Simulation summary

With r²SCAN with spin–orbit coupling, we obtain for holes in SrGe2O5 [C2/c] a (PF/τ)_max (300 K) of 14 ×10¹⁰ W/(m K² s), a (PF/τ)_max (600 K) of 21 ×10¹⁰ W/(m K² s) and a (PF/τ)_max (900 K) of 22 ×10¹⁰ W/(m K² s).
Calculations on La4N2Te2S [C2/m] (at 300 K) with r²SCAN+rVV10 yield a κ$_L$ of 3.6 W/(m·K), a lattice thermal conductivity κ$_{pure}$ of isotopically pure material of 3.6 W/(m·K), a κ$_L$ at 100 nm grain size of 2.7 W/(m·K), a lattice thermal diffusivity of 2.5 mm²/s, a constant-volume heat capacity of 1.43 MJ/(m³ K) and an anharmonic linewidth/frequency (heat-capacity-weighted, %) of 1.4.
With r²SCAN, we obtain for SrGeN2 [C2/c] (at 600 K) a median heat-carrier MFP of 4.0 nm, a median group velocity of heat-carrying phonons of 2.5 km/s and a median τ$_{ph}$ (heat carriers) of 1.7 ps.
Calculations on Cu$_2$GeHgS$_2$Se$_2$ [Fmm2, No. 42] with r²SCAN with spin–orbit coupling (remark: The undoped crystal's own electrons and holes change the coefficient by 10 μV/K or more up to 10¹⁸ per cm³ at 300 K, up to 10¹⁹ at 600 K and up to 10²⁰ at 900 K, and the second set's often at heavier doping and lower temperature too. Those values, of which some even have their sign reversed, hang on the gap, and on giving electrons and holes the same relaxation time. r2SCAN usually makes a gap too narrow. HSE06 gives these bands a gap of 0.81 eV) yield a S (undoped, τ ∝ 1/DOS, 300 K) of -304 uV/K, a S (undoped, τ ∝ 1/DOS, 600 K) of -141 uV/K and a S (undoped, τ ∝ 1/DOS, 900 K) of -93 uV/K.
With r²SCAN, we obtain for AuNa$_3$O$_2$ [P4$_2$/mnm, No. 136] (temperature: 300 K) a 100 × F$_{cubic}$/F$_{harmonic}$ at classical thermal displacements of 25, a 4ph percentage of the scattering rate of heat-carrying modes of 11 and a tunnelling contribution as a percentage of thermal conductivity of 11.
Calculations on β-B$_3$Ba$_3$O$_9$Y (temperature: 300 K) with r²SCAN yield a 100 × F$_{cubic}$/F$_{harmonic}$ at classical thermal displacements of 14, a 4ph percentage of the scattering rate of heat-carrying modes of 8 and a tunnelling contribution as a percentage of thermal conductivity of 20.
With r²SCAN, we obtain for Ag$_2$CaP$_2$Sr [P$\bar{3}$m1, No. 164] a constant-volume specific heat capacity at 298 K of 0.350 J/(g K).
Calculations on holes in ErBi2O4Br [P4/mmm] with r²SCAN with spin–orbit coupling yield a thermoelectric power (TEP) at 900 K with doping of 1e+18 per cubic centimetre of 747 uV/K, a thermoelectric power (TEP) at 900 K with doping of 1e+19 per cubic centimetre of 549 uV/K, a thermoelectric power (TEP) at 900 K with doping of 1e+20 per cubic centimetre of 352 uV/K and a thermoelectric power (TEP) at 900 K with doping of 1e+21 per cubic centimetre of 170 uV/K.
With r²SCAN+rVV10, we obtain for BiSiTe$_3$ [P$\bar{3}$1m, No. 162] (temperature: 300 K) a 100 × F$_{cubic}$/F$_{harmonic}$ at classical thermal displacements of 19, a 4ph percentage of the scattering rate of heat-carrying modes of 8 and a tunnelling contribution as a percentage of thermal conductivity of 3.
With HSE, we obtain for Au$_3$C$_6$Cs$_2$N$_6$Na [P6$_3$/mmc, No. 194] an optical permittivity ε$_{opt}$ of 2.92, a n of 1.71, a refractive index anisotropy (Δn) of 0.099, a sub-bandgap reflectance of 0.069 and an electronic contribution to the polarizability of 36.1 Å³ per formula unit.
With r²SCAN+rVV10, we obtain for Cd$_4$SSe$_3$ [Pmn2$_1$, No. 31] (temperature: 300 K) a 100 × F$_{cubic}$/F$_{harmonic}$ at classical thermal displacements of 24, a 4ph percentage of the scattering rate of heat-carrying modes of 41 and a tunnelling contribution as a percentage of thermal conductivity of 3.
With r²SCAN, we obtain for PZT 50/50 (Pb$_2$ZrTiO$_6$) [Cm, No. 8] a highest polar LO phonon frequency of 722 cm-1.
Calculations on holes in BaYCuTe2S [Cmcm] with r²SCAN with spin–orbit coupling (remark: The undoped crystal's own electrons and holes change the coefficient by 10 μV/K or more up to 10¹⁹ per cm³ at 900 K, and the second set's often at heavier doping and lower temperature too. Those values hang on the gap, and on giving electrons and holes the same relaxation time. r2SCAN usually makes a gap too narrow. HSE06 gives these bands a gap of 1.06 eV) yield a thermoelectric power (TEP) at 900 K with doping of 1e+18 per cubic centimetre of 181 uV/K, a thermoelectric power (TEP) at 900 K with doping of 1e+19 per cubic centimetre of 416 uV/K, a thermoelectric power (TEP) at 900 K with doping of 1e+20 per cubic centimetre of 244 uV/K and a thermoelectric power (TEP) at 900 K with doping of 1e+21 per cubic centimetre of 106 uV/K.
With r²SCAN, we obtain for BaCCuF$_2$O$_3$ [Pbcm, No. 57] a root-mean-square displacement of carbon atoms along a at 298 K of 0.080 Å, an rms vibrational amplitude of C in the b direction at 298 K of 0.073 Å, a root-mean-square displacement of carbon along the c axis at 298 K of 0.094 Å, a root-mean-square displacement of oxygen atoms along a at 298 K of 0.090 Å, an rms vibrational amplitude of O in the b direction at 298 K of 0.083 Å and a root-mean-square displacement of oxygen along the c axis at 298 K of 0.122 Å.
With r²SCAN, we obtain for Ag$_2$CaO$_{12}$V$_4$ [P4/nbm, No. 125] a total (electronic + ionic) dielectric constant of 9.4.
With r²SCAN, we obtain for CaY2O4 [Cmcm] (at 600 K) a median heat-carrier MFP of 3.1 nm, a median group velocity of heat-carrying phonons of 3.4 km/s and a median τ$_{ph}$ (heat carriers) of 0.97 ps.
With r²SCAN, we obtain for CuF$_2$Sr$_2$Te$_2$ [P$\bar{4}$m2, No. 115] (remark: without LO-TO splitting) an ω$_{max}$(Γ) of 284 cm-1.
Calculations on B$_2$CsO$_6$Ta [Pmn2$_1$, No. 31] with r²SCAN yield a single-crystal elastic constant C44 of 5.4 GPa, a single-crystal elastic constant C55 of 97.9 GPa and a single-crystal elastic constant C66 of 10.2 GPa.
With HSE06 with spin–orbit coupling, we obtain for mobile holes (h⁺) in F$_6$GaRh [R$\bar{3}$, No. 148] (remark: The holes are so heavy that they may hop rather than move in bands, which the calculation assumes) a thermoelectric power (TEP) at 300 K with doping of 1e+18 per cubic centimetre of 837 uV/K, a thermoelectric power (TEP) at 300 K with doping of 1e+19 per cubic centimetre of 639 uV/K, a thermoelectric power (TEP) at 300 K with doping of 1e+20 per cubic centimetre of 440 uV/K and a thermoelectric power (TEP) at 300 K with doping of 1e+21 per cubic centimetre of 240 uV/K.
Calculations on Be$_2$Se$_3$Zn [Cc, No. 9] with r²SCAN (remark: signs depend on the cell's orientation) yield an ionic part of the EO coefficient r$_{33}$ of 0.48 pm/V, an ionic part of the EO coefficient r$_{21}$ of 0.27 pm/V, an ionic part of the EO coefficient r$_{62}$ of 0.32 pm/V, an ionic part of the EO coefficient r$_{11}$ of -0.36 pm/V, an ionic part of the EO coefficient r$_{51}$ of -0.19 pm/V and an ionic part of the EO coefficient r$_{23}$ of -0.22 pm/V.
With r²SCAN with spin–orbit coupling, we obtain for AsBePSi [I2$_1$2$_1$2$_1$, No. 24] a thermopower S (undoped, a direction, 600 K) of 131 uV/K, a thermopower S (undoped, a direction, 900 K) of 94 uV/K, an undoped thermopower at 600 K with ∇T along b of 223 uV/K, an undoped thermopower at 900 K with ∇T along b of 150 uV/K, a Seebeck tensor component S$_{cc}$ at 600 K without doping of -283 uV/K and a Seebeck tensor component S$_{cc}$ at 900 K without doping of -129 uV/K.
Calculations on gallium tantalate (GaTaO$_4$) [C2/m, No. 12] with r²SCAN yield an E$_{form}$ of -2.63 eV/atom.
With r²SCAN, we obtain for Cu2AlBS4 [I-4] (remark: signs depend on the cell's orientation) a d14 coefficient of 1.7 pC/N, a d15 coefficient of -1.8 pC/N, a d31 coefficient of -2.1 pC/N and a d36 coefficient of -0.3 pC/N.
With r²SCAN, we obtain for LiSr2Be(B2O5)(BO3) [P21/c] an average phonon frequency of the Li atoms of 427 cm-1, an average phonon frequency of the Sr atoms of 134 cm-1, an average phonon frequency of the Be atoms of 690 cm-1, an average phonon frequency of the B atoms of 911 cm-1 and an average phonon frequency of the O atoms of 502 cm-1.
Calculations on Ge$_2$SbSe$_3$ [P2$_1$/m, No. 11] with r²SCAN+rVV10 yield a square root of the per-axis mean-square displacement (MSD) of Ge at 298 K of 0.143 Å, a square root of the per-axis mean-square displacement (MSD) of Sb at 298 K of 0.141 Å and a square root of the per-axis mean-square displacement (MSD) of Se at 298 K of 0.139 Å.
Calculations on Ag5PS4Cl2 [Amm2] with HSE yield an optical permittivity ε$_{opt}$ of 5.21, a n of 2.28, a refractive index anisotropy (Δn) of 0.103, a sub-bandgap reflectance of 0.153 and an electronic contribution to the polarizability of 36.0 Å³ per formula unit.
Calculations on electrons in Ag2SiF6 [C2/m] with HSE06 with spin–orbit coupling yield a (PF/τ)_max (300 K) of 3.1 ×10¹⁰ W/(m K² s), a (PF/τ)_max (600 K) of 8.8 ×10¹⁰ W/(m K² s) and a (PF/τ)_max (900 K) of 16 ×10¹⁰ W/(m K² s).
With r²SCAN and HSE06, we obtain for SrRuF6 [P-1] an optical permittivity ε$_{opt}$ of 2.61, an ε$_{ionic}$ of 7.47, a n of 1.62, a refractive index anisotropy (Δn) of 0.073, a sub-bandgap reflectance of 0.056 and an electronic contribution to the polarizability of 8.58 Å³ per formula unit.
With r²SCAN with spin–orbit coupling, we obtain for mobile holes (h⁺) in Pt$_3$Rb$_2$S$_4$ [Fmmm, No. 69] a (PF/τ)_max (300 K) of 6.9 ×10¹⁰ W/(m K² s), a (PF/τ)_max (600 K) of 12 ×10¹⁰ W/(m K² s) and a (PF/τ)_max (900 K) of 13 ×10¹⁰ W/(m K² s).
With r²SCAN, we obtain for η-manganese(II) nitride a dω/dP of the highest-frequency phonon of 3.5 cm-1/GPa, a Grüneisen constant of the highest-frequency vibration of 0.81, a minimum of −∂ln ω$_i$/∂ln V over modes with ω$_i$ ≥ 50 cm-1 of 0.04 and an elastic bulk modulus of 147 GPa.
Calculations on AgAlSiSe4 [I-4] with r²SCAN+rVV10 yield a constant-volume specific heat capacity at 298 K of 0.331 J/(g K).
With r²SCAN, we obtain for C$_3$Nb$_2$Ti$_2$ [C2/m, No. 12] a total e–ph coupling constant of 0.32, a relative contribution of the three lowest phonon branches to λ of 33 %, a superconducting T$_c$ of 0.00 K, a T$_c$^aniso of 0.12 K, a renormalized Sommerfeld coefficient γ$_0$(1 + λ$_{ep}$) of 6.9 mJ/(K² mol of formula units) and a N(E$_F$) for both spins of 0.32 per eV per atom.